DFT results

r2SCAN+rVV10 gives a Pb atom occupying an In lattice site (Pb<sub>In</sub>) in Ag2 Al1 In1 Pd2 Zr2 in P-4m2 (on 1 of 4 sublattice sites) a mean density of states in a window of roughly ±0.4 eV centred on E<sub>F</sub> of 0.355 states/eV per atom.
HSE gives a neutral vacant Pd site (Va<sub>Pd</sub>) (site 2 of 4) in Ca<sub>2</sub>ZrPd<sub>9</sub> intermetallic in P4/mmm (cell size N<sub>atoms</sub> = 24) a mean density of states in a window of roughly ±0.4 eV centred on E<sub>F</sub> of 0.280 states/eV per atom.
r²SCAN gives As1 In4 N3(11-20) surface in P3m1 (5.5 Å thick film) a γ<sub>surf</sub> of 0.88 J m-2.
DFT-LDA predicts that orthorhombic perovskite CaIrO<sub>3</sub>(001) surface (7.9 Å thick film) (remark: doubtful: it includes the strain energy of another functional's geometry) has a γ<sub>surf</sub> of 2.05 J m-2.
PBEsol+D3(BJ) predicts that an In atom occupying a Cd lattice site (In<sub>Cd</sub>) in Mg<sub>2</sub>CdZnTe<sub>4</sub> (magnesium cadmium zinc telluride) in I-42m (on 1 of 4 sublattice sites) (remark: doubtful: the k-mesh, or the interpolation on it, may be too coarse) has a calculated widest band gap in the vicinity of the Fermi level of 0.860 eV.
MACE-MPA-0 (machine-learned potential) gives VRuRhZn in F-43m an enthalpy of formation of -0.34 eV per atom.
r²SCAN gives the (111) surface of PtCu3 in Pm-3m (4.2 Å film) a workfunction of 5.07 eV.
SG4 predicts that V substituting for Y in AlB2-type YB2 in P6/mmm (1 in 8) (remark: doubtful: it includes the strain energy of another functional's geometry) has an energy of substitution of 0.34 eV.
BEEF-vdW gives a neutral Co vacancy in Ca2CoWO6 in P21/c (40-atom cell) (remark: doubtful: the run may have ended in a false, metastable or unconverged electronic or spin state) a net magnetic moment of the simulation cell (spin only) of 3 μB and a maximum spin magnetic moment on a single atom of 1.852 μB.
r²SCAN predicts that Sn substituting for Al (11-fold site) in Fe5Al8 in I-43m (1 in 16) has an energy of substitution of 1.56 eV.
HSE predicts that neutral N at an interstitial site (N<sub>i</sub>) in Y<sub>3</sub>PdZn<sub>2</sub> intermetallic in P4/mmm (24-atom supercell, referenced to the pure elements) (remark: doubtful: it includes the strain energy of another functional's geometry) has an E<sub>form</sub> of -1.65 eV.
r2SCAN+SOC gives a P atom occupying a S lattice site (P<sub>S</sub>) (next to 1 Ag, 3 Ba and 2 Bi) in Ba<sub>2</sub>Ag<sub>5</sub>BiS<sub>6</sub> (barium silver bismuth sulfide) in C2/m (on 1 of 18 sublattice sites) (remark: doubtful: it includes the strain energy of another functional's geometry) an energy of substitution of 2.08 eV.
GGA-PBEsol predicts that Ta<sub>2</sub>NbW<sub>3</sub>Mo<sub>6</sub> intermetallic in Immm has a V/N of 15.9 Å³ per atom.
GGA-PBEsol gives a Mg atom occupying an Al lattice site (Mg<sub>Al</sub>) in InAlAs<sub>2</sub> (indium aluminum arsenide) in P3m1 (on 1 of 9 sublattice sites) a calculated widest band gap in the vicinity of the Fermi level of 0.562 eV and a calculated gap between the highest occupied and lowest unoccupied levels of 0.000 eV.
LDA+SOC predicts that ScCrAs<sub>2</sub> (scandium chromium arsenide) in R-3m has a net spin moment of 0.66 μ_B/atom.
r²SCAN predicts that the (110) surface of Sc<sub>8</sub>AgGa<sub>2</sub> intermetallic in C2/m (8.9 Å thick film) has a calculated band gap of 0.00 eV.